{"compound": "unsupported 6-cation-layer (001) slab cleaved from ferroelectric o-HfO2 (Pca21)", "system": "polar axis c, with 2 HCl taken up on each face per 26 Å² cell, faces named by its polarization as cut", "method": "HSE06 on r2SCAN+rVV10 geometries", "remark": "not checked against measurements; the film left that phase as it relaxed, and what it became depends on the search", "excess energy per surface area (mean of both faces, relative to the crystal and free HCl at 0 K) [J/m²]": -0.050, "energy relative to the bulk monoclinic (P21/c) phase and free HCl at 0 K [meV per cation]": 58.7}
{"compound": "unsupported 2-cation-layer (001) slab cleaved from ferroelectric o-Hf0.5Zr0.5O2 (Pca21)", "system": "polar axis c, Hf and Zr in alternate planes, bare, faces named by its polarization as cut", "method": "r2SCAN+rVV10", "remark": "not checked against measurements; the film left that phase as it relaxed, and what it became depends on the search", "excess energy per surface area (mean of both faces, relative to the crystal) [J/m²]": 1.632, "energy relative to the bulk monoclinic (P21/c) phase [meV per cation]": 1386.5, "vacuum level at the polarization's positive face minus that at its negative face [eV]": 0.00}
{"compound": "a free-standing (011) film of 12 cation layers cut from polar orthorhombic (Pca21) ZrO2", "system": "polar axis c, bare, faces named by its polarization as cut", "method": "r2SCAN on r2SCAN+rVV10 geometries", "remark": "not checked against measurements; the film left that phase as it relaxed, and what it became depends on the search", "excess energy per surface area (mean of both faces, relative to the crystal) [J/m²]": 1.377, "energy relative to the bulk monoclinic (P21/c) phase [meV per cation]": 321.0, "vacuum level at the polarization's positive face minus that at its negative face [eV]": -0.01}